transition-state theory on HSE06-D3(BJ)//r²SCAN+rVV10 predicts that (cyclopentadienyl)tris(dimethylamido)hafnium adsorbed on a full inhibitor layer of benzotriazole (bound by benzotriazole + NH2* → C6H4N3* + NH3; 3.4 per nm²) on a-Si3N4 with 4.3 NH2/nm² and 4.3 NH/nm² (1.16 nm² cell, gas at 10 Pa) (remark: not checked against measurements; one patch of a glass that a learned potential made; the slab has a lower form; with estimated vibrations) has a log10 of the equilibrium fractional coverage by the intact molecule, ignoring reactions (250 °C) of -8.3. optB88-vdW//rev-vdW-DF2 predicts that Ti(C2H5)Br3(ads) → Ti(C2H4)Br3(ads) + H(ads) on Al-terminated γ-TiAl(110) (remark: the same calculation in rev-vdW-DF2 missed its lab check; further bonds break past the saddle) has an activation barrier from the adsorbed reactant of 0.95 eV. binary-encounter-Bethe (BEB) theory on Hartree-Fock orbitals with an ωB97M-V threshold gives gaseous TaCl5 (name: tantalum pentachloride) (remark: not checked against measurements; Hartree-Fock's electronic state may differ from DFT's) a total electron-impact ionization cross section at 12 eV of 0.135 Å², a total electron-impact ionization cross section at 15 eV of 1.55 Å², a total electron-impact ionization cross section at 20 eV of 6.11 Å², a total electron-impact ionization cross section at 30 eV of 12.2 Å², a total electron-impact ionization cross section at 50 eV of 17.2 Å² and a total electron-impact ionization cross section at 70 eV of 18.2 Å². r²SCAN-D4//ωB97X-D3(BJ) predicts that the reaction SiFClBr2(g) + e⁻ → SiFBr2⁻(g) + Cl(g) (remark: not checked against measurements) has a thermochemical threshold energy at 0 K of 1.80 eV. RPBE + transition-state theory with r²SCAN vibrations gives orthorhombic yttrium monosilicide [Cmcm] (stoichiometric crystal) (remark: the same calculation in r2SCAN missed its lab check on diffusion in compounds; a lower path may exist) a Arrhenius activation energy at 300 °C of the net-transport (not tracer) diffusivity of Y (along b) of 4.39 eV, a log10 of the net-transport (not tracer) diffusivity of Y in cm²/s at 100 °C (along b) of -58.8, a log10 of the net-transport (not tracer) diffusivity of Y in cm²/s at 300 °C (along b) of -38.1 and a log10 of the net-transport (not tracer) diffusivity of Y in cm²/s at 400 °C (along b) of -32.3. r2SCAN gives F_i migration in monoclinic hafnium dioxide (path: the lowest for long-range travel within one plane, charge -1) (remark: it may have changed its form; not checked against measurements) a migration barrier at -2% biaxial strain in the (001) plane of 1.754 eV and a migration barrier at +2% biaxial strain in the (001) plane of 1.227 eV. r²SCAN+rVV10//rev-vdW-DF2 gives the surface reaction NH3* → NH2* + H* on the Si-terminated MnP-type RhSi(011) surface (axes b < a < c) (remark: not checked against measurements) a reaction energy (each species adsorbed separately) of -0.06 eV. LC-ωPBE-D3(BJ)/SMD//B3LYP-D4 predicts that the reaction H2O2 + GeH(SiH3)3 → H2O + GeH(SiH3)2(OSiH3) in aqueous solution (undissociated molecules at 1 mol/L in pure water, no explicit solvent) (remark: checked against only a few measurements) has a Gibbs energy of reaction at 25 °C of -403.6 kJ/mol. r2SCAN gives one nitrogen atom introduced into the amorphous Ti37Al27C36 structure (in one cell, at the highest saddle of the easiest endless path, with nearby atoms Al 1.81, Al 1.89, Ti 1.89 Å away, without zero-point energy) (remark: not checked against measurements; for H in metallic glasses such barriers are mostly above the measured ones; a learned potential made the glass) an activation energy of permeation (per atom, from N2 gas) of -0.77 eV and an activation energy of diffusion of 1.85 eV. r²SCAN-D4//ωB97X-D3(BJ) predicts that the reactant complex of the gas-phase abstraction Ru(dmpd)2 + OH → Ru(CH3C(CH2)CHC(CH2)CH2)(dmpd) + H2O (doublet; dmpd: 2,4-dimethylpentadienyl) (remark: not checked against measurements) has an enthalpy at 298 K relative to the separated reactants of -131.4 kJ/mol. rev-vdW-DF2//r²SCAN+rVV10 predicts that the reaction Sb (adatom) + As (top layer) → Sb (top layer) + As (adatom) (an adatom's exchange into the top layer) on clean As-terminated Si(001)-(2×1) (2.36 nm² cell) (remark: not checked against measurements) has a reaction energy of 1.12 eV and a reaction energy (to the product, at the best site found) of 0.35 eV. r²SCAN-D4//ωB97X-D3(BJ) predicts that the gas-phase dissociative electron attachment e⁻ + RuCl2 → RuCl⁻ + Cl (remark: not checked against measurements) has a thermochemical threshold energy at 0 K of 2.71 eV. r²SCAN+rVV10 gives the etch step (*Ge)(*GeH)(*Si)Si(OH) + H2O(g) + H2O(g) → (*Ge)(*GeH)Si(OH)2 + *SiH + H2O(g) (H2O breaking the Si-Si back bond, with a second H2O as the proton's relay) on Si0.5Ge0.5(100)-(2×1), with one H on each dimer atom (at the Si that starts bonded to O at 1.66, Si at 2.36, Ge at 2.41 and Ge at 2.47 Å, whose 2.36 Å bond breaks, 1.22 nm² cell) (remark: one random arrangement of the alloy) a lower bound on the transition state's imaginary frequency of 290 cm-1. r2SCAN predicts that the 11 O atoms (those within 4 Å of the defect) at interstitial H (charge -1; as H on metal; nearest metals Zn at 1.5 Å, Ga at 2.1 Å, In at 2.6 Å, In at 3.2 Å and Ga at 3.5 Å) in amorphous InGaZnO_x (In/Ga/Zn molar ratio 2/1/1) (remark: not checked against measurements; a learned potential made the glass; usually not the lowest form at this charge; without the cell's charged background, about 0.2 eV higher per unit of positive charge) has a mean initial-state O 1s binding-energy shift (relative to the same atoms without the defect) of -0.09 eV. r²SCAN+rVV10//rev-vdW-DF2 gives the reaction AlHCl* → AlCl* + H* on Al-terminated Al3Ta(110) (remark: this method puts whole depositions too far uphill) a reaction energy (each species adsorbed separately) of 0.73 eV. scalar-relativistic ωB97M-V gives a pair of neutral Cr atoms in vacuum (lowest electronic state found, head-on collision, by centre-of-mass energy) (remark: not checked against measurements) a distance of closest approach (at 1 eV) of 1.608 Å, a distance of closest approach (at 3 eV) of 1.431 Å, a distance of closest approach (at 10 eV) of 1.244 Å, a distance of closest approach (at 30 eV) of 1.076 Å, a distance of closest approach (at 100 eV) of 0.871 Å and a distance of closest approach (at 300 eV) of 0.686 Å.